{"compound": "Zr2PdPt", "space_group": "Pmn21", "method": "r²SCAN", "11 component of the elastic stiffness tensor in Voigt notation [GPa]": 230, "12 component of the elastic stiffness tensor in Voigt notation [GPa]": 131, "13 component of the elastic stiffness tensor in Voigt notation [GPa]": 156, "22 component of the elastic stiffness tensor in Voigt notation [GPa]": 174, "23 component of the elastic stiffness tensor in Voigt notation [GPa]": 143, "33 component of the elastic stiffness tensor in Voigt notation [GPa]": 216}
{"compound": "monoclinic Rb2CuV2O4(PO4)2", "space_group": "P21/c", "method": "r²SCAN", "11 component of the elastic stiffness tensor in Voigt notation [GPa]": 76.0, "12 component of the elastic stiffness tensor in Voigt notation [GPa]": 22.9, "13 component of the elastic stiffness tensor in Voigt notation [GPa]": 21.5, "22 component of the elastic stiffness tensor in Voigt notation [GPa]": 67.1, "23 component of the elastic stiffness tensor in Voigt notation [GPa]": 30.8, "33 component of the elastic stiffness tensor in Voigt notation [GPa]": 86.3}
{"compound": "Sc5GeSe5", "space_group": "C2/m", "method": "r²SCAN", "44 component of the elastic stiffness tensor in Voigt notation [GPa]": 39.3, "55 component of the elastic stiffness tensor in Voigt notation [GPa]": 57.8, "66 component of the elastic stiffness tensor in Voigt notation [GPa]": 40.2, "15 component of the elastic stiffness tensor in Voigt notation [GPa]": -12.6, "25 component of the elastic stiffness tensor in Voigt notation [GPa]": 1.0, "35 component of the elastic stiffness tensor in Voigt notation [GPa]": 13.7}
{"compound": "Ta3V(PO4)6", "space_group": "P1", "method": "r2SCAN+U", "45 component of the elastic stiffness tensor in Voigt notation [GPa]": 0.2, "46 component of the elastic stiffness tensor in Voigt notation [GPa]": -1.3, "56 component of the elastic stiffness tensor in Voigt notation [GPa]": -9.0}
{"compound": "triclinic C5H10Cl2CuN4", "space_group": "P-1", "method": "r2SCAN+rVV10", "24 component of the elastic stiffness tensor in Voigt notation [GPa]": 2.0, "25 component of the elastic stiffness tensor in Voigt notation [GPa]": -0.2, "26 component of the elastic stiffness tensor in Voigt notation [GPa]": -1.0, "34 component of the elastic stiffness tensor in Voigt notation [GPa]": 7.0, "35 component of the elastic stiffness tensor in Voigt notation [GPa]": 2.2, "36 component of the elastic stiffness tensor in Voigt notation [GPa]": 0.7}
{"compound": "C8H7KO2Se", "space_group": "P21/c", "method": "r2SCAN+rVV10", "46 component of the elastic stiffness tensor in Voigt notation [GPa]": -1.4}
{"compound": "orthorhombic SrCaMgAsP", "space_group": "Cmc21", "method": "r2SCAN+rVV10", "44 component of the elastic stiffness tensor in Voigt notation [GPa]": 32.9, "55 component of the elastic stiffness tensor in Voigt notation [GPa]": 40.6, "66 component of the elastic stiffness tensor in Voigt notation [GPa]": 44.7}
{"compound": "orthorhombic Sr4MnTiO8", "space_group": "Cmmm", "method": "r2SCAN+U", "44 component of the elastic stiffness tensor in Voigt notation [GPa]": 72.8, "55 component of the elastic stiffness tensor in Voigt notation [GPa]": 97.0, "66 component of the elastic stiffness tensor in Voigt notation [GPa]": 72.7}
{"compound": "orthorhombic MgNiIr", "space_group": "Imma", "method": "r²SCAN", "11 component of the elastic stiffness tensor in Voigt notation [GPa]": 255, "12 component of the elastic stiffness tensor in Voigt notation [GPa]": 117, "13 component of the elastic stiffness tensor in Voigt notation [GPa]": 117, "22 component of the elastic stiffness tensor in Voigt notation [GPa]": 316, "23 component of the elastic stiffness tensor in Voigt notation [GPa]": 163, "33 component of the elastic stiffness tensor in Voigt notation [GPa]": 240}
{"compound": "tetragonal Pt2AgIn", "space_group": "P4/mmm", "method": "r²SCAN", "11 component of the elastic stiffness tensor in Voigt notation [GPa]": 229, "12 component of the elastic stiffness tensor in Voigt notation [GPa]": 136, "13 component of the elastic stiffness tensor in Voigt notation [GPa]": 152, "33 component of the elastic stiffness tensor in Voigt notation [GPa]": 227, "44 component of the elastic stiffness tensor in Voigt notation [GPa]": 73.4, "66 component of the elastic stiffness tensor in Voigt notation [GPa]": 75.2}
{"compound": "monoclinic La2AuGe", "space_group": "P21/m", "method": "r²SCAN", "11 component of the elastic stiffness tensor in Voigt notation [GPa]": 92.5, "12 component of the elastic stiffness tensor in Voigt notation [GPa]": 42.4, "13 component of the elastic stiffness tensor in Voigt notation [GPa]": 58.5, "22 component of the elastic stiffness tensor in Voigt notation [GPa]": 95.1, "23 component of the elastic stiffness tensor in Voigt notation [GPa]": 54.5, "33 component of the elastic stiffness tensor in Voigt notation [GPa]": 85.2}
{"compound": "ScMnCo", "space_group": "Imma", "method": "r²SCAN", "11 component of the elastic stiffness tensor in Voigt notation [GPa]": 172, "12 component of the elastic stiffness tensor in Voigt notation [GPa]": 33.4, "13 component of the elastic stiffness tensor in Voigt notation [GPa]": 80.6, "22 component of the elastic stiffness tensor in Voigt notation [GPa]": 211, "23 component of the elastic stiffness tensor in Voigt notation [GPa]": 95.9, "33 component of the elastic stiffness tensor in Voigt notation [GPa]": 160}
{"compound": "triclinic C13H11NO5", "space_group": "P-1", "method": "r2SCAN+rVV10", "11 component of the elastic stiffness tensor in Voigt notation [GPa]": 16.9, "12 component of the elastic stiffness tensor in Voigt notation [GPa]": 5.8, "13 component of the elastic stiffness tensor in Voigt notation [GPa]": 9.7, "22 component of the elastic stiffness tensor in Voigt notation [GPa]": 67.2, "23 component of the elastic stiffness tensor in Voigt notation [GPa]": 4.1, "33 component of the elastic stiffness tensor in Voigt notation [GPa]": 43.6}
{"compound": "ZnIn5Se8", "space_group": "F-43m", "method": "r2SCAN+rVV10", "11 component of the elastic stiffness tensor in Voigt notation [GPa]": 70.6, "12 component of the elastic stiffness tensor in Voigt notation [GPa]": 55.9, "44 component of the elastic stiffness tensor in Voigt notation [GPa]": 24.5}
{"compound": "monoclinic BaSi7N10", "space_group": "Pc", "method": "r²SCAN", "11 component of the elastic stiffness tensor in Voigt notation [GPa]": 320, "12 component of the elastic stiffness tensor in Voigt notation [GPa]": 136, "13 component of the elastic stiffness tensor in Voigt notation [GPa]": 87.3, "22 component of the elastic stiffness tensor in Voigt notation [GPa]": 323, "23 component of the elastic stiffness tensor in Voigt notation [GPa]": 75.9, "33 component of the elastic stiffness tensor in Voigt notation [GPa]": 357}
{"compound": "YAlTiO5", "space_group": "Pbam", "method": "r²SCAN", "11 component of the elastic stiffness tensor in Voigt notation [GPa]": 234, "12 component of the elastic stiffness tensor in Voigt notation [GPa]": 132, "13 component of the elastic stiffness tensor in Voigt notation [GPa]": 131, "22 component of the elastic stiffness tensor in Voigt notation [GPa]": 366, "23 component of the elastic stiffness tensor in Voigt notation [GPa]": 127, "33 component of the elastic stiffness tensor in Voigt notation [GPa]": 351}